formula	system	theory	remark	result
a-GeSe	reaction Ge-Se + H2O → Ge-OH + H-Se of one molecule with one Ge-Se bond, a 2.37 Å bond chosen as representative, in a 107° Ge–Se–Ge bridge, with 2 Se and 2 Ge on the attacked Ge and 2 Ge on the leaving Se	r2SCAN+rVV10	a learned potential made the glass; the highest of 2 saddles	zero-point vibrational energy (ZPVE) correction to the saddle-point energy relative to the free molecule and the gas-free glass 0.01 eV
borophosphosilicate glass (Si28B6P4O75, B:P:Si = 3:2:14)	reaction P-O + CH3OH → P-OCH3 + H-O of one molecule with one P-O bond, at one 1.58 Å bond of the attacked PO4 unit, selected for low transition-state energy, the leaving O bridging 1 P and 1 Si at an angle of 137°	r2SCAN+rVV10	the glass is a bond-switching model; other bonds change too; the highest of 2 saddles; the H passes by way of another atom; rough, as the saddle's unstable mode wasn't resolved; a higher saddle may lie on the way	zero-point vibrational energy (ZPVE) correction to the saddle-point energy relative to the free molecule and the gas-free glass 0.05 eV
a-LaAlO3	reaction Al-O + CH3OH → Al-OCH3 + H-O of one molecule with one Al-O bond, at one 1.78 Å bond picked for a low transition state and for a low product, with the attacked Al bonded to 4 O, and the leaving O to 3 Al and 1 La at angles of 91°, 92° and 175° to the bond	r2SCAN+rVV10	a learned potential made the glass; other bonds change too; the attacked bond doesn't fully break	zero-point vibrational energy (ZPVE) correction to the saddle-point energy relative to the free molecule and the gas-free glass 0.05 eV; ΔE_ZPE for the reaction (starting from the free gas and the empty glass) 0.12 eV
a-Nb2O5	reaction Nb-O + H2 → Nb-H + H-O of one molecule with one Nb-O bond, one 1.88 Å bond screened for low saddle-point and product energies, nearest neighbours 5 O for the attacked Nb and 2 Nb for the leaving O, whose bond angle is 99°	r2SCAN+rVV10	a learned potential made the glass; reducing the cations instead may be far more favourable; the attacked bond doesn't fully break	zero-point vibrational energy (ZPVE) correction to the saddle-point energy relative to the free molecule and the gas-free glass 0.12 eV
a-WO3	reaction W-O + H2S → W-SH + H-O of one molecule with one W-O bond, at one 1.7 Å bond picked for a low product, with the attacked W bonded to 4 O, and the leaving O to 1 W	r2SCAN+rVV10	a learned potential made the glass; its cells are open ones, with large voids; the attacked bond doesn't fully break	zero-point vibrational energy (ZPVE) correction to the saddle-point energy relative to the free molecule and the gas-free glass -0.01 eV; ΔE_ZPE for the reaction (starting from the free gas and the empty glass) 0.09 eV
a-Y2O3	reaction Y-O + H2 → Y-H + H-O of one molecule with one Y-O bond, d(Y–O) = 2.28 Å, bond selected for a low-lying product, attacked Y 6-fold coordinated by O, leaving O 4-fold coordinated by Y, angles 89°, 100°, 134° to the bond	r2SCAN+rVV10	a learned potential made the glass; other bonds change too; the attacked bond doesn't fully break	zero-point vibrational energy (ZPVE) correction to the saddle-point energy relative to the free molecule and the gas-free glass 0.11 eV; ΔE_ZPE for the reaction (starting from the free gas and the empty glass) 0.22 eV
a-TiSi2O6	reaction Ti-O + NH3 → Ti-NH2 + H-O of one molecule with one Ti-O bond, attack at the Ti of one TiO5 unit, 1.79 Å bond taken as typical, leaving O shared by 2 Ti with a bridging angle of 120°	r2SCAN+rVV10	a learned potential made the glass; the attacked bond doesn't fully break; a higher saddle may lie on the way	zero-point vibrational energy (ZPVE) correction to the saddle-point energy relative to the free molecule and the gas-free glass 0.01 eV
a-SiO2 with OH:Si = 1:6 (Si36O75H6 cell)	reaction Si-OH + HBr → Si-Br + H2O of one molecule with one Si-OH bond, attack at Si in 4-fold O coordination, leaving O attached to 1 H and 1 Si with a bond angle of 125°, at one 1.61 Å bond selected for a low-energy TS	r2SCAN+rVV10	the glass is a bond-switching model; the highest of 2 saddles	zero-point vibrational energy (ZPVE) correction to the saddle-point energy relative to the free molecule and the gas-free glass 0.16 eV
Si0.5Ge0.5(100)-(2×1), with one Cl on each dimer atom	etch step (*Ge)(*Si)GeCl2 + Cl(g) → (*Ge)GeCl3 + *Si• (Cl• breaking the Ge-Si back bond, from the Ge side; once the site has reacted with 1 Cl2), at a site where one Ge atom starts bonded to Cl at 2.18, Cl at 2.27, Si at 2.44, Ge at 2.53 Å, 1.22 nm² cell	r2SCAN+rVV10	includes the strain of a crowded layer; one random arrangement of the alloy; the saddle may be that of another motion; without the halogen atom's spin-orbit coupling	ZPE correction to the transition-state energy (vs. separated reactants) 0.01 eV
a-As2Se3	reaction Se-Se + H2 → Se-H + H-Se of one molecule with one Se-Se bond, one 2.37 Å Se–Se bond picked for a low transition state, attacked Se bonded to 1 Se and 1 As, leaving Se bonded to 1 Se and 1 As at 86° to the bond	r2SCAN+rVV10	a learned potential made the glass; other bonds change too	zero-point vibrational energy (ZPVE) correction to the saddle-point energy relative to the free molecule and the gas-free glass 0.07 eV
θ-TaN(0001), with a full layer of NH in the places of the next N	reaction N-Ta(NtBu)(NEt2)2* + H → N-Ta(NtBu)(NEt2)* + HNEt2 (ligand's removal by a hydrogen atom; following N-H* + Ta(NtBu)(NEt2)3 → N-Ta(NtBu)(NEt2)2* + HNEt2; the grafted Ta is bonded to one N of the surface), 0.89 nm² supercell	r2SCAN+rVV10	its electronic state is in doubt	ZPE correction to the transition state energy, referenced to the separated reactants 0.15 eV; zero-point correction to E_ads before reaction 0.20 eV; ZPE contribution to the overall reaction energy, with reactants and products both at infinite separation 0.30 eV
a-CaMgSi2O6	reaction Si-O + NH3 → Si-NH2 + H-O of one molecule with one Si-O bond, at one 1.6 Å bond picked as typical, with the attacked Si bonded to 4 O, and the leaving O to 1 Si, 1 Mg and 1 Ca at angles of 118° and 144° to the bond	r2SCAN+rVV10	a learned potential made the glass; other bonds change too; leaves out any barrier to the bond's final parting	zero-point vibrational energy (ZPVE) correction to the saddle-point energy relative to the free molecule and the gas-free glass 0.07 eV
a-SrTiO3	reaction Ti-O + NH3 → Ti-NH2 + H-O of one molecule with one Ti-O bond, at a single typical bond 1.83 Å long, where the attacked titanium has 5 Ti–O bonds and the leaving oxygen has 2 O–Ti and 2 O–Sr bonds, the reacting one at 90°, 94° and 129° to the others	r2SCAN+rVV10	a learned potential made the glass; other bonds change too; the attacked bond doesn't fully break	zero-point vibrational energy (ZPVE) correction to the saddle-point energy relative to the free molecule and the gas-free glass -0.02 eV; ΔE_ZPE for the reaction (starting from the free gas and the empty glass) 0.08 eV
a-Si4O5N2	reaction Si-O + HCl → Si-Cl + H-O of one molecule with one Si-O bond, single typical site: bond length 1.61 Å, Si under attack with 2 O and 2 N neighbors, departing O with 2 Si neighbors and a bond angle of 167°	r2SCAN+rVV10	a learned potential made the glass; the highest of 2 saddles; a higher saddle may lie on the way	zero-point vibrational energy (ZPVE) correction to the saddle-point energy relative to the free molecule and the gas-free glass 0.04 eV
amorphous phosphosilicate with a 1:8 phosphorus-to-silicon atom ratio (represented by Si32P4O74)	reaction P-O + HBr → P-Br + H-O of one molecule with one P-O bond, at a single typical bond 1.54 Å long, where the attacked phosphorus has 4 P–O bonds and the leaving oxygen has 1 O–P and 1 O–Si bonds 157° apart	r2SCAN+rVV10	the glass is a bond-switching model; rough, as the saddle's unstable mode wasn't resolved	zero-point vibrational energy (ZPVE) correction to the saddle-point energy relative to the free molecule and the gas-free glass 0.10 eV
Ge(111), with one H on each top Ge atom	etch step (*Ge)SiI3 + I(g) → *Ge• + SiI4(g) (I• breaking the last Si-Ge back bond, from the Si side), 1.25 nm² cell	r2SCAN+rVV10	without the halogen atom's spin-orbit coupling	ZPE correction to the transition-state energy (vs. separated reactants) -0.01 eV; ΔZPE of adsorption before reaction 0.01 eV
a-La2Si2O7	reaction Si-O + NH3 → Si-NH2 + H-O of one molecule with one Si-O bond, single typical site, bond length 1.61 Å, target Si coordination: 4 O, leaving O coordination: 1 Si and 2 La, angles to the bond at O: 95°, 139°	r2SCAN+rVV10	a learned potential made the glass; other bonds change too; the attacked bond doesn't fully break	zero-point vibrational energy (ZPVE) correction to the saddle-point energy relative to the free molecule and the gas-free glass -0.01 eV; ΔE_ZPE for the reaction (starting from the free gas and the empty glass) 0.11 eV